Computed values

Fe₂Ge₈As₃P₅ (P1, triclinic) / HSE06 hybrid DFT / median energy of the optical transitions: 4.798 eV
Sc2Ge2O7 (Fd-3m) / HSE06 hybrid DFT / median energy of the optical transitions: 10.28 eV